| formula | space group | case | functional | remark | result |
|---|---|---|---|---|---|
| bixbyite In$_2$O$_3$ | Ia$\bar{3}$ | As interstitial defect, chemical potentials referenced to the elemental phases | r2SCAN with HSE06 band edges | a lower state may be missing; an unsure finite-size correction; not checked against measurements | formation energy with Fermi level in mid gap 0.65 eV; most stable charge with Fermi level in mid gap 3 e |
| zinc-blende BP | - | Si atom occupying a B lattice site, chemical potentials referenced to the elemental phases | HSE06 hybrid DFT | not checked against measurements | formation energy with Fermi level in mid gap 1.96 eV; most stable charge with Fermi level in mid gap 1 e; formation energy with Fermi level at valence band top (charge +1) 0.98 eV |
| 2H-MoS$_2$ | P6$_3$/mmc | Ga atom occupying a Mo lattice site, chemical potentials referenced to the elemental phases | HSE06 hybrid DFT | a hybrid suits this metal reservoir poorly; not checked against measurements | formation energy with Fermi level in mid gap 4.59 eV; most stable charge with Fermi level in mid gap -1 e; formation energy with Fermi level at valence band top (charge 0) 4.89 eV; formation energy with Fermi level at valence band top (charge -1) 5.32 eV |
| t-ZrO$_2$ | - | Pt interstitial defect, chemical potentials referenced to the elemental phases | rev-vdW-DF2 with HSE06 band edges | a lower state may be missing; not checked against measurements | formation energy with Fermi level in mid gap 5.62 eV; most stable charge with Fermi level in mid gap 2 e |
| alpha-Si$_3$N$_4$ | - | Ca atom occupying a Si lattice site, Wyckoff position 6c, 4-fold coordinated by N, mean distance 1.74 Å, elemental reservoirs | r2SCAN with HSE06 band edges + a polaron self-interaction correction | not converged with the cell's size; not checked against measurements | formation energy with Fermi level in mid gap 3.31 eV; most stable charge with Fermi level in mid gap -1 e |
| C | Fd-3m | interstitial Fe, with the pure elements as reservoirs | HSE06 hybrid DFT | a lower state may be missing; a hybrid suits this metal reservoir poorly; not checked against measurements | formation energy with Fermi level in mid gap 15.24 eV; most stable charge with Fermi level in mid gap 0.00 e; formation energy with Fermi level at valence band top (charge +2) 13.72 eV; formation energy with Fermi level at valence band top (charge +1) 13.74 eV; formation energy with Fermi level at valence band top (charge 0) 15.24 eV; formation energy with Fermi level at valence band top (charge -1) 18.79 eV |
| ferroelectric orthorhombic HfO$_2$ | - | Ti interstitial defect, chemical potentials referenced to the elemental phases | r2SCAN with HSE06 band edges | a lower state may be missing; not checked against measurements | formation energy with Fermi level in mid gap 1.80 eV; most stable charge with Fermi level in mid gap 3 e |
| wurtzite AlN | P6$_3$mc | P atom occupying a N lattice site, chemical potentials referenced to the elemental phases | rev-vdW-DF2 with HSE06 band edges | not checked against measurements | formation energy with Fermi level in mid gap 4.54 eV; most stable charge with Fermi level in mid gap 0.00 e |
| zinc-blende InSb | - | La atom occupying an In lattice site, chemical potentials referenced to the elemental phases | rev-vdW-DF2 with HSE06 band edges | an unsure finite-size correction; not checked against measurements | formation energy with Fermi level in mid gap -0.70 eV; most stable charge with Fermi level in mid gap 0.00 e |
| InAl7N8 | Cm | Zn on Al's site, an ordered alloy, on the 4b site with 4 N neighbours at a mean 1.90 Å, with the pure elements as reservoirs | HSE06 hybrid DFT | not checked against measurements | formation energy with Fermi level in mid gap 3.39 eV; most stable charge with Fermi level in mid gap -1 e; formation energy with Fermi level at valence band top (charge 0) 4.78 eV; formation energy with Fermi level at valence band top (charge -1) 5.67 eV |
| GeAsSe | Pnna | Si interstitial defect, chemical potentials referenced to the elemental phases | r2SCAN+rVV10 with HSE06 band edges | a lower state may be missing; the guest may have taken a host atom's site; not checked against measurements | formation energy with Fermi level in mid gap 2.11 eV; most stable charge with Fermi level in mid gap 0.00 e |
| ScAl$_7$N$_8$ | Cm | C atom occupying an Al lattice site, alloy with ordered site occupancy, 2a crystallographic site with 4 adjacent nitrogen atoms, 1.91 Å away on average, μ$_i$ set to the energy per atom of each pure element | r2SCAN with HSE06 band edges | not checked against measurements | formation energy with Fermi level in mid gap 6.61 eV; most stable charge with Fermi level in mid gap 1 e |
| MgAl$_2$O$_4$ spinel | - | Hf atom occupying an Al lattice site, chemical potentials referenced to the elemental phases | rev-vdW-DF2 with HSE06 band edges | not checked against measurements | formation energy with Fermi level in mid gap 0.28 eV; most stable charge with Fermi level in mid gap 1 e |
| HfSiO$_4$ | I4$_1$/amd | S atom occupying an O lattice site, chemical potentials referenced to the elemental phases | HSE06 hybrid DFT | not checked against measurements | formation energy with Fermi level in mid gap 5.58 eV; most stable charge with Fermi level in mid gap 0.00 e; formation energy with Fermi level at valence band top (charge +4) -0.69 eV; formation energy with Fermi level at valence band top (charge +2) 2.04 eV; formation energy with Fermi level at valence band top (charge 0) 5.58 eV; formation energy with Fermi level at valence band top (charge -2) 17.81 eV |
| cubic CdS | F$\bar{4}$3m | C atom occupying a S lattice site, chemical potentials referenced to the elemental phases | r2SCAN with HSE06 band edges | not checked against measurements | formation energy with Fermi level in mid gap 6.58 eV; most stable charge with Fermi level in mid gap 0.00 e |
| In4AsP3 | P-43m | interstitial Ru, an ordered alloy, with the pure elements as reservoirs | HSE06 hybrid DFT | a lower state may be missing; a hybrid suits this metal reservoir poorly; not checked against measurements | formation energy with Fermi level in mid gap 2.44 eV; most stable charge with Fermi level in mid gap 1 e; formation energy with Fermi level at valence band top (charge +2) 1.63 eV; formation energy with Fermi level at valence band top (charge +1) 1.87 eV; formation energy with Fermi level at valence band top (charge 0) 2.62 eV |
| wurtzite CdSe | - | Cr atom occupying a Cd lattice site, chemical potentials referenced to the elemental phases | HSE06 hybrid DFT | a hybrid suits this metal reservoir poorly; not checked against measurements | formation energy with Fermi level in mid gap 0.39 eV; most stable charge with Fermi level in mid gap 0.00 e; formation energy with Fermi level at valence band top (charge +1) -0.01 eV; formation energy with Fermi level at valence band top (charge 0) 0.39 eV |
| zinc-blende ZnSe | F$\bar{4}$3m | Au atom occupying a Zn lattice site, chemical potentials referenced to the elemental phases | r2SCAN with HSE06 band edges | not checked against measurements | formation energy with Fermi level in mid gap 2.41 eV; most stable charge with Fermi level in mid gap -1 e |
| GaAl$_7$N$_8$ | Cm | Zr atom occupying an Al lattice site, ordered alloy, Wyckoff 4b, NN: 4 N, d$_{avg}$ = 1.89 Å, Δμ$_i$ = 0 vs. pure elements | rev-vdW-DF2 with HSE06 band edges | not checked against measurements | formation energy with Fermi level in mid gap 1.00 eV; most stable charge with Fermi level in mid gap 1 e |
| ferroelectric LiNbO$_3$ | R3c | Ti atom occupying a Li lattice site, chemical potentials referenced to the elemental phases | r2SCAN with HSE06 band edges | not checked against measurements | formation energy with Fermi level in mid gap -4.70 eV; most stable charge with Fermi level in mid gap 3 e |
| B$_4$C | Cm | Mo interstitial defect, chemical potentials referenced to the elemental phases | r2SCAN with HSE06 band edges | a lower state may be missing; not checked against measurements | formation energy with Fermi level in mid gap 7.05 eV; most stable charge with Fermi level in mid gap 0.00 e |
| tetragonal PbTiO$_3$ | P4mm | Ga atom occupying a Pb lattice site, chemical potentials referenced to the elemental phases | r2SCAN with HSE06 band edges | not checked against measurements | formation energy with Fermi level in mid gap 0.28 eV; most stable charge with Fermi level in mid gap 1 e |
| ZnInGaO$_4$ | R3m | Au atom occupying an In lattice site, chemical potentials referenced to the elemental phases | r2SCAN with HSE06 band edges | not checked against measurements | formation energy with Fermi level in mid gap 5.17 eV; most stable charge with Fermi level in mid gap 1 e |
| Si$_2$ON$_2$ | Cmc2$_1$ | C atom occupying a Si lattice site, chemical potentials referenced to the elemental phases | r2SCAN with HSE06 band edges | not checked against measurements | formation energy with Fermi level in mid gap 6.22 eV; most stable charge with Fermi level in mid gap 0.00 e |